First-principles data

Calculations on Sb in place of one Ru atom 2.1 Å below the Al/Ru-terminated RuAl(110) surface with rev-vdW-DF2 yield a z(Sb) − z(top atoms of clean surface) of -1.96 Å, a Δr(Sb) relative to the lattice site of 0.15 Å, a Sb–Ru nearest-neighbour distance of 2.67 Å, a Sb–Al nearest-neighbour distance of 2.75 Å, a partial charge on Sb from Bader analysis of -0.33 e and a largest shift in a host atom's position of 0.49 Å.